Boltzmann equation in the hybrid HSE06+D3 predicts that Ga4GeSb2Te (space group I-42m, #121) (temperature: 300) has a direction-averaged lattice thermal conductivity κ_lat at room temperature from the HSE06 phonon BTE of 15.92 W/(m K), a lattice thermal conductivity along the least conductive direction at room temperature (BTE, HSE06) of 14.89 W/(m K), a ratio of κL along the most conductive direction to that along the least conductive at room temperature (Boltzmann transport, HSE06) of 1.10, a mean relative phonon linewidth at room temperature (BTE, HSE06) of 0.75 % and an off-diagonal fraction κOD/κL at room temperature from phonon Boltzmann transport at the HSE06 level of 0.77 %. Boltzmann equation in the hybrid HSE06 predicts that ScMgCsS3 (space group Cmcm, #63) (temperature: 300) has a direction-averaged lattice thermal conductivity κ_lat at room temperature from the HSE06 phonon BTE of 2.05 W/(m K), a lattice thermal conductivity along the least conductive direction at room temperature (BTE, HSE06) of 0.61 W/(m K), a ratio of κL along the most conductive direction to that along the least conductive at room temperature (Boltzmann transport, HSE06) of 5.06, a mean relative phonon linewidth at room temperature (BTE, HSE06) of 2.84 % and an off-diagonal fraction κOD/κL at room temperature from phonon Boltzmann transport at the HSE06 level of 7.84 %.